compound & case & functional & remark & result \\
\hline
a-SiO$_{2}$ with 4.1 surface OH sites per nm² & band of the Si-O stretch of OH bonded to Si (the 2nd highest in wavenumber of 3 such; 2 modes per cell) at the reacting site before the step O-H* + O-SiMe2(NMe2)* → (O)2SiMe2* + HNMe2 (earlier: SiMe2(NMe2)2 binds at O-H and loses NMe2 as HNMe2), cell area 1.5 nm² & DFT-PBEsol & such values missed their lab check in r2SCAN+rVV10; one small patch, and a learned potential made the glass & harmonic freq. (intensity-weighted avg.) 984 cm^-1 \\
bare silicon (001) surface with a 2×1 reconstruction & band of the Si-B stretch of BH2 bonded to Si and Sn (one mode per cell) at the reacting site after the step BH3(g) → BH2* + H* (at the two atoms of one dimer (bare Si and bare Sn)), cell area 2.4 nm² & r²SCAN+rVV10 & the product may have lower forms & harmonic frequency 503 cm^-1; harmonic frequency ω of the deuterated analog (D for H) 478 cm^-1 \\
adsorbate-free Mo(110) & band of the C-O stretch of O bonded to C and two Mo (the highest in wavenumber of 3 such; one mode per cell) at the reacting site after the step Ru(dmbd)(CO)3 → Ru(dmbd)(CO)2* + CO* (dmbd = 2,3-dimethylbutadiene), cell area 1.1 nm² & DFT-PBEsol & such values missed their lab check in r2SCAN+rVV10; the product may have lower forms & harmonic frequency 1323 cm^-1 \\
hydroxylated monoclinic HfO2(-111), with 2.3 terminal OH and 2.3 bridging OH per nm² & band of the Mo-O stretch of O bonded to Hf and Mo (one mode per cell) at the reacting site after the step O-MoO2Cl* + H2O → O-MoO2(OH)* + HCl (earlier: MoO2Cl2 binds at O-H and loses Cl as HCl), 1.3 nm² cell & r²SCAN+rVV10 & such values missed their lab check in r2SCAN+rVV10; the product may have lower forms & harmonic frequency 825 cm^-1; harmonic frequency ω of the deuterated analog (D for H) 824 cm^-1 \\
(0001) surface of β-Si$_{3}$N$_{4}$ bearing 6.0 OH and 6.0 NH per square nanometer & band of the Si-O stretch of OH bonded to Si (2 modes per cell) at the reacting site before the step O-H* + SiMe3(NMe2) → O-SiMe3* + HNMe2, cell area 1.5 nm² & DFT-PBEsol & such values missed their lab check in r2SCAN+rVV10 & harmonic freq. (intensity-weighted avg.) 913 cm^-1 \\